Computed values

compound & system & method & remark & result \\
\hline
interstitial H in amorphous Ga2O3 & 180-atom sample no. 5 & r2SCAN + transition-state theory & a learned potential made the glass; the activation energy is too high, to judge by measurements & log10 D_eff [cm²/s] (T = 100 °C, E_F = CBM, trapping at q = -1) -19.0; log10 D_eff [cm²/s] (T = 200 °C, E_F = CBM, trapping at q = -1) -15.3; log10 D_eff [cm²/s] (T = 300 °C, E_F = CBM, trapping at q = -1) -12.9 \\
fully strained Al₀.₂₅Ga₀.₇₅N epilayer on GaN(0001) & Ga atom (bonded to 3 N at 1.90 Å; 2.1 Å from the defect's centre; 0.9 Å into the GaN from the interface at the Ga face (0001) of GaN) at an N vacancy with added H (charge +2; 1.4 Å into the GaN from the interface at the Ga face (0001) of GaN) in a stack & HSE06 & one small model of the interface; the alloy is an ordered stand-in; the passivant doesn't stay bonded at the defect & ground-state IAO charge of Ga 0.82 e \\
(100)-cut slab of alpha-PbO₂-type TiO₂ (Pbcn) with 6 cationic layers and vacuum on both sides & H₂O adsorbed on both surfaces at 3 per 27 Å² each, indexed to lattice parameters 4.5, 5.5 and 4.9 Å & r2SCAN+rVV10 & not checked against measurements; these methods wrongly put other TiO2 phases below rutile & total energy minus the energies of bulk rutile (P42/mnm) and isolated H₂O at 0 K -140.4 meV per cation; total energy of the uncleaved crystal relative to that of bulk rutile (space group P42/mnm) -26.6 meV per cation \\
amorphous In-Ga-Zn-O (In:Ga:Zn = 4:1:1) & O atom (bonded to 4 In; 3.70 Å from the defect) at an O vacancy (charge 0; the missing O was bonded to 4 In; nearest metals In at 1.9 Å, In at 2.2 Å, In at 2.3 Å, In at 2.7 Å and In at 3.9 Å) & LAK on r2SCAN geometries & such values missed their lab check; a learned potential made the glass; the sign means little, as η is near 1 & C_Q (e²qQ/h) of ¹⁷O -1.51 MHz \\